Computed values

Within PBEsol ΔSCF on HSE06 geometries, a Hf atom (bonded to 6 O at 2.01 to 2.72 Å and 1 F at 2.11 Å; bonded to the added F; 0.8 Å into the orthorhombic Hf0.5Zr0.5O2 from the interface) at an O vacancy with added F (charge -1; 0.7 Å into the orthorhombic Hf0.5Zr0.5O2 from the interface) in a stack of orthorhombic Hf0.5Zr0.5O2(100) on amorphous SiO2 (remark: atoms' shifts narrowly missed their lab check; one small model of the interface; the alloy is an ordered stand-in; the frozen core made Hf's shifts 21% too large in test molecules) is found to have a Hf 4f BE shift with respect to the mean line of pristine o-Hf0.5Zr0.5O2 of -0.10 eV, an initial-state (ground-state) contribution to the Hf 4f CLS vs. the mean line in pristine orthorhombic Hf0.5Zr0.5O2 of 0.35 eV and a total minus initial-state Hf 4f binding-energy shift, both referenced to the average inside orthorhombic Hf0.5Zr0.5O2 without the defect of -0.45 eV.
Within r2SCAN ΔSCF on HSE06 geometries, a Hf atom (bonded to 6 O at 2.05 to 2.30 Å; 2.1 Å from the defect's centre; 4.1 Å into the monoclinic HfO2 from the interface) at an O vacancy (charge 0; 5.9 Å into the monoclinic HfO2 from the interface) in a stack of interface model of monoclinic HfO2(001) on a-SiO2 (remark: atoms' shifts narrowly missed their lab check; one small model of the interface; the frozen core made Hf's shifts 21% too large in test molecules) is found to have a Hf 4f CLS vs. the same atom with the defect absent of -0.77 eV.
A Hf atom (bonded to 7 O at 2.02 to 2.55 Å; 1.9 Å into the amorphous HfO2 from the SiO2/HfO2 interface nearest the channel's upper face) in a stack of HfO2/nitrided-SiO2 gate stack on Si(001) was studied in HSE06 ΔSCF (remark: atoms' shifts narrowly missed their lab check; one small model of the interface; a final state kept from drawing electrons into an empty level; the frozen core made Hf's shifts 21% too large in test molecules), where its Hf 4f core-level shift with respect to the mean binding energy in the a-HfO2 interior equals 0.38 eV.